DFT results

* tetragonal Ba2Sr2Mg4Si3Ge (space group I4mm): optB88-vdW density of states within about 0.4 eV of the Fermi level 0.151 states/eV per atom